[hybrid DFT (HSE06)] Pd2Au2Al [I4/mmm, no. 139], (1 1 0)-oriented surface, d_slab = 8.2 Å: E_vac − EF = 4.83 eV
[optB86b-vdW] ordered Hf0.875Ti0.125C [C2/m, no. 12] (remark: doubtful: it includes the strain energy of another functional's geometry): ΔHf = -1.04 eV per atom
[r2SCAN+D3(BJ)] Pd2ZnIn [Fm-3m, no. 225], (1 1 0)-oriented surface, d_slab = 11.1 Å: specific surface energy = 1.45 J/m2
[r2SCAN+SOC] AgCu6 [Immm, no. 71]: density of states N(E) averaged over approximately EF ± 0.2 eV = 0.267 states/eV per atom
[DFT (r2SCAN)] BaMg2Sb2 [C2/c, no. 15], substitutional tellurium on the antimony site, 1/16 substitution (remark: doubtful): net spin magnetization integrated over the cell = 0.998 μ_B
[DFT (PBEsol)] Ca2Pt3AlSi4 [C222, no. 21]: density of states N(E) averaged over approximately EF ± 0.4 eV = 0.357 states/eV per atom
[DFT (r2SCAN)] Mg2Pt6B [Fm-3m, no. 225]: density of states N(E) averaged over approximately EF ± 0.4 eV = 0.464 states/eV per atom
[DFT (r2SCAN)] Zr2B [R3m], neutral Zr vacancy (site 1 of 4), 24-atom cell: density of states N(E) averaged over approximately EF ± 0.4 eV = 0.743 states/eV per atom
[DFT-LDA] U2Ni3Al [P63/mmc, no. 194] (remark: doubtful: it includes the strain energy of another functional's geometry): ΔHf = -0.27 eV per atom
[vdW-DF] Au5Cu4Ge [P4/mmm], (101) surface, 12.2 Å film: density of states N(E) averaged over approximately EF ± 0.2 eV = 0.266 states/eV per atom
[hybrid DFT (HSE06)] ScBiO4 [P2/c]: minimum interatomic distance = 2.032 Å
[MACE-MPA-0+D3(BJ) (machine-learned potential)] SrHfO3 [R-3, no. 148], neutral strontium vacancy, relative to the pure elements, supercell of 30 atoms: energy of formation = 7.41 eV